Calculated properties

HSE06 predicts that a substitutional palladium atom (Pd_Ge) in diamond-cubic Ge [Fd-3m] (lowest-energy structure taken separately for each charge) (remark: the spin is unsure) has a CTL (0/-1) referenced to the valence band edge, cell volume changed hydrostatically by -1.5% of 0.470 eV, a CTL (0/-1) referenced to the valence band edge, cell volume changed hydrostatically by +1.5% of 0.453 eV, a charge transition level ε(0/-1) relative to the VBM at -2% biaxial strain in the (001) plane, most favorable defect orientation of 0.493 eV, a charge transition level ε(0/-1) relative to the VBM at +2% biaxial strain in the (001) plane, most favorable defect orientation of 0.209 eV, a (0/-1) charge transition level above the VBM at -1% strain under uniaxial stress along [110], most favorable defect orientation of 0.422 eV and a (0/-1) charge transition level above the VBM at +1% strain under uniaxial stress along [110], most favorable defect orientation of 0.385 eV.